Calculated properties

| crystal | system | functional | remark | result |
|---|---|---|---|---|
| Cl loss from MoCl₅* to give MoCl₄* and Cl* on the Si-terminated (110) facet of Mo₃Si already carrying 8.9 Si adatoms per nm² | 1.35 nm² of surface per periodic cell | RPBE//rev-vdW-DF2 | this method puts whole depositions too far uphill; it may split as it lands | reaction energy relative to isolated adsorbed species, without coadsorbate interactions -0.24 eV |
| the reaction AlCl2* → AlCl* + Cl* on Al/Cu-terminated η2-CuAl(001) (axes b < c < a) | - | optB88-vdW//rev-vdW-DF2 | this method puts whole depositions too far uphill | reaction energy relative to isolated adsorbed species, without coadsorbate interactions -0.07 eV |
| amorphous Al2SiO5 | reaction Si-O + HCl → Si-Cl + H-O of one molecule with one Si-O bond, mean over 3 typical bonds | r2SCAN on r2SCAN+rVV10 geometries | the same calculation in r2SCAN+rVV10 missed its lab check on reaction energies; a learned potential made the glass; the search is unsure in glasses with a metal; many such bonds gave no path; at some sites it includes a lasting rearrangement of the glass | overall reaction energy from the free gas molecule and guest-free glass to the product (negative if downhill) 1.89 eV |
| H₂O* dissociation to OH* and H* on the Rh(111) surface with 1.9 preadsorbed EtCp ligands per nm² | 1.57 nm² of surface per periodic cell | optB88-vdW//rev-vdW-DF2 | not checked against measurements | reaction energy relative to isolated adsorbed species, without coadsorbate interactions -0.03 eV |
| methylated silica glass (SiCOH) with three Si atoms per methyl group (simulation cell Si₃₀C₁₀O₅₅H₃₀) | reaction Si-CH3 + HBr → Si-Br + CH4 of one molecule with one Si-CH3 bond, mean from a sample of 3 typical bonds | PBE0-D3(BJ) on r2SCAN+rVV10 geometries | the same calculation in r2SCAN+rVV10 missed its lab check on reaction energies; the glass is a bond-switching model | net reaction energy (zero at infinitely separated molecule and glass, byproduct evolved as free gas, exothermic negative) -0.92 eV |
| amorphous WO3 | reaction W-O + H2 → W-H + H-O of one molecule with one W-O bond, lowest found in a search over such bonds | r2SCAN on r2SCAN+rVV10 geometries | the same calculation in r2SCAN+rVV10 missed its lab check on reaction energies; a learned potential made the glass; its cells are open ones, with large voids; the search is unsure in glasses with a metal; reducing the cations instead may be far more favourable; the attacked bond doesn't fully break | overall reaction energy from the free gas molecule and guest-free glass to the product (negative if downhill) -0.23 eV |
| reaction Ir(hfac)* + O* → Ir(CF₃C(O)CC(CF₃)O)* + OH* on Ir(100) | hfac: hexafluoroacetylacetonate | optB88-vdW//rev-vdW-DF2 | this method puts whole depositions too far uphill | reaction energy relative to isolated adsorbed species, without coadsorbate interactions -0.33 eV |
| the reaction CHNH* → CNH* + H* on Al-terminated Ni2Al3(10-11) | - | r2SCAN+rVV10//rev-vdW-DF2 | not checked against measurements | reaction energy relative to isolated adsorbed species, without coadsorbate interactions 0.85 eV |
| CHCHCHCHC_ad → CHCHC_ad + C₂H₂_ad on ZrSi₂(021) (Si-term., c < a < b) | - | optB88-vdW//rev-vdW-DF2 | not checked against measurements | reaction energy relative to isolated adsorbed species, without coadsorbate interactions -0.51 eV |
| bare Pt(111) | reaction Br* + H* → HBr (ligand's removal by adsorbed hydrogen; following HBr → Br* + H*), 1.07 nm² cell | RPBE//r2SCAN+rVV10 | not checked against measurements; its electronic state is in doubt | overall reaction energy, products separated 0.68 eV |
| amorphous MgAl₂O₄ network | reaction Mg-O + HF → Mg-F + H-O of one molecule with one Mg-O bond, attack at Mg in 6-fold O coordination, breaking a typical 2.32 Å bond to O, which has 2 Al and 2 Mg nearest neighbors and bond angles of 84°, 91° and 134° with that bond | rev-vdW-DF2 on r2SCAN+rVV10 geometries | the same calculation in r2SCAN+rVV10 missed its lab check on reaction energies; a learned potential made the glass; other bonds change too; the search is unsure in glasses with a metal; the molecule falls apart with no barrier | overall reaction energy from the free gas molecule and guest-free glass to the product (negative if downhill) -0.39 eV |
| amorphous As₂Se₃ network | reaction Se-Se + HCl → Se-Cl + H-Se of one molecule with one Se-Se bond, at one 2.35 Å bond picked for a low transition state and for a low product, with the attacked Se bonded to 1 Se and 1 As, and the leaving Se to 1 Se and 1 As at an angle of 92° to the bond | r2SCAN on r2SCAN+rVV10 geometries | the same calculation in r2SCAN+rVV10 missed its lab check on reaction energies; a learned potential made the glass | overall reaction energy from the free gas molecule and guest-free glass to the product (negative if downhill) 0.53 eV |
| the reaction Ta(NH2)Cp(CO)3* → TaCp(CO)3* + NH2* on N-terminated ε-TaN(10-11) | - | optB88-vdW//rev-vdW-DF2 | this method puts whole depositions too far uphill | reaction energy relative to isolated adsorbed species, without coadsorbate interactions -1.78 eV |
| amorphous Ta₃N₅ network | reaction Ta-N + CH3OH → Ta-OCH3 + H-N of one molecule with one Ta-N bond, reaction at one typical 2.09 Å bond, where the attacked Ta has 5 N ligands and the departing N binds 4 Ta at 97°, 99° and 148° to that bond | rev-vdW-DF2 on r2SCAN+rVV10 geometries | the same calculation in r2SCAN+rVV10 missed its lab check on reaction energies; a learned potential made the glass; other bonds change too; the search is unsure in glasses with a metal; the molecule splits at another bond first; the attacked bond doesn't fully break | overall reaction energy from the free gas molecule and guest-free glass to the product (negative if downhill) 2.54 eV |
| adsorbate-free In₀.₅Ga₀.₅As(110) | etch step Cl2(g) → Cl (on 1 As) + Cl (on 1 Ga) (Cl2 breaking its Cl-Cl bond), computational cell spanning 1.46 nm² in the surface plane | rev-vdW-DF2//r2SCAN+rVV10 | not checked against measurements; the alloy is an ordered stand-in | E(product) − E(separated reactants) -2.68 eV |
| surface reaction NH₃* → NH₂* + H* over θ-CuAl₂(101) (Al/Cu termination) | - | RPBE//rev-vdW-DF2 | not checked against measurements | reaction energy relative to isolated adsorbed species, without coadsorbate interactions -0.24 eV |